DFT results

We ran r²SCAN with a full core hole on an O atom (neighbours Ga at 1.83 Å (which has 4 O), Ga at 1.93 Å (5 O), Ga at 1.99 Å (5 O); 2.71 Å from the defect) at an O vacancy (charge +2; the missing O was bonded to 1 In and 2 Ga; nearest metals In at 2.0 Å, Ga at 2.7 Å, Ga at 3.0 Å, Ga at 3.2 Å and Ga at 3.7 Å) in amorphous InGaZnO<sub>4</sub> with a low mass density of 4.75 g cm⁻³ (broadened by 1 eV, energy scale aligned to the experimental peak of ZnO) (remark: such values missed their lab check; a learned potential made the glass; includes a lasting rearrangement of the glass) and found that its E<sub>onset</sub> (O K-edge, σ = 0.25 Mb) is 532.15 eV, its O K-edge XAS centroid (528–548 eV) is 538.88 eV, its O K-edge XANES peak energy (peak 1 of 4) is 534.9 eV, its energy of the 2nd of 4 maxima in the oxygen K-edge X-ray absorption spectrum is 537.1 eV, its photon energy at the 3rd of 4 O K-edge absorption maxima is 540.3 eV and its O K-edge XAS peak position (4th of 4 peaks) is 544.5 eV.